Simulation summary

Within r2SCAN, Zn2SnON2 (space group Cmc21, no. 36) is found to have a magnetization M of 0.00 μB/atom.
Within r²SCAN+rVV10, KAgBa3Te3 (space group P4/mmm, no. 123) is found to have a formation energy from the elements of -1.49 eV/atom.
Zr5SiSb3 (space group P63/mcm) was studied in r2SCAN, where its formation energy from the elements equals -0.90 eV/atom.
La2Mn2Br (space group P63/mmc, no. 194) was studied in r2SCAN, where its formation energy from the elements equals -0.63 eV/atom.
Within PBEsol, La2YbSb4 (space group P-4m2) is found to have a PBEsol E_g of the non-f bands at the Hubbard-I valence of 0.0 eV.
Within r2SCAN, KCu4Te3Se (space group R-3m) is found to have a magnetization M of 0.00 μB/atom.
Rb2MnF5 (space group P4/mmm, no. 123) (element: Mn) was studied in PBEsol+U+V, where its average Hubbard interaction ⟨U⟩ by the linear-response (LR) method equals 5.34 eV, its average metal–ligand intersite Hubbard V from linear response equals 1.40 eV and its PBEsol+U+V d-orbital weight at the VBM equals 45 %.
YMn8Fe4 (space group Cm, no. 8) was studied in r2SCAN, where its V/N equals 14.3 Å3/atom.
K5Cu4Sn4Sb6 (space group R-3m, no. 166) (no spin) was studied in r2SCAN, where its calculated E_gap equals 0.00 eV.
Within r2SCAN, CaZnGe (space group P-6m2, no. 187) is found to have a bulk modulus B of 56 GPa.
Within r2SCAN, MnCr2O6 (space group P42/mnm) is found to have a maximum local moment m_max of 2.56 μ_B, a saturation magnetic polarisation J_s of 0.97 T, a spin polarization ratio at the Fermi energy (absolute value) of 100 % and a min(E_non-FM) − E_FM of 15 meV per magnetic atom.
Ni8H (space group Fm-3m, no. 225) was studied in r2SCAN, where its formation energy from the elements equals 0.03 eV/atom.